First-principles data

formula  case  functional  remark  net Rh gain per ALD cycle at a substrate temperature of 100 °C [atoms/nm²]
ABC-type thermal ALD of Rh on Rh(111) (A = Rh(acac)3, B = CH3CH2I, C = H2)  doses: 10 Pa for 2 s then 100 Pa for 10 s then 100 Pa for 10 s, with 5 s purges, acac: acetylacetonate  a mean-field microkinetic model on rev-vdW-DF2 (worse than guessing on published processes)  this model missed its lab check; the model has no sink for the precursor's carbon, so any that stays limits growth; no growth of Rh; that may be false, as this functional puts deposition too far uphill; not yet steady  0.0050